DFT results

A neutral V-on-Mg antisite (site 3 of 3) in Mg6VFeO8 [P4/mmm] (32-atom cell) was studied in rMS-RPBEl (remark: doubtful: the cells may differ in a second way, such as a distortion that only some of them made, so their differences needn't come from the stated change), where its density of states N(E) averaged over approximately EF ± 0.4 eV equals 0.210 states/eV per atom and its spin polarisation near the Fermi level equals 25.46 %. Mo₁₀B₄AsP [I422, tetragonal] was studied in WC, where its density of states N(E) averaged over approximately EF ± 0.4 eV equals 0.683 states/eV per atom. A thin (0001)-oriented layer of iron (approximately 8 Å thick, with In on the outermost Fe sites) was studied in DFT-PBEsol, where its density of states N(E) averaged over approximately EF ± 0.2 eV equals 0.926 states/eV per atom, its spin polarisation near the Fermi level equals 5.45 % and its max. atomic spin moment ms equals 0.871 Bohr magnetons. Within SCAN, CoRuCuAl₃ [I4/mmm, tetragonal] is found to have a calculated bandgap of 0.00 eV. Within DFT-r2SCAN, a neutral Y vacancy defect in CaYNi₂As₂ [P6₃/mmc, hexagonal] (pure-element reservoirs, 36-atom supercell) is found to have an energy of formation of 4.91 eV. Within r2SCAN+SOC, a (100)-oriented surface of Nb₆Mo [C2/m, monoclinic] (d_slab = 10.2 Å) is found to have a density of states N(E) averaged over approximately EF ± 0.2 eV of 1.198 states/eV per atom. A (101)-oriented surface of SrZn₂P₂ [I4/mmm, tetragonal] (d_slab = 11.2 Å) was studied in HISS (remark: doubtful: it includes the strain energy of another functional's geometry), where its surface energy per unit area equals 0.65 J/m^2. A (100)-oriented surface of ZrSnO₄ [I-4m2, tetragonal] (d_slab = 4.0 Å) was studied in DFT-PBEsol, where its calculated minimum vertical band gap equals 3.081 eV. A neutral Sn-on-In antisite in Rh₆In₃B₂Sn₂ [P-62m, hexagonal] (pure-element reservoirs, 26-atom supercell) was studied in r2SCAN+SOC (remark: doubtful: it includes the strain energy of another functional's geometry), where its energy of formation equals -0.16 eV. The (110) surface of PtAuAgZn [P4mm] (8.1 Å film) was studied in OFR2 (remark: doubtful: it includes the strain energy of another functional's geometry), where its surface energy per unit area equals 1.37 J/m^2. Within DFT-HSE06, a neutral Al vacancy defect in Pt₂Cu₂Al [R-3m, rhombohedral] (35 atoms per supercell) is found to have a density of states N(E) averaged over approximately EF ± 0.4 eV of 0.386 states/eV per atom. Within rVV10, a 2D sheet of ZnPS₃ [R-3, rhombohedral] (2 layers thick) is found to have an ionization potential (IP) of 6.24 eV.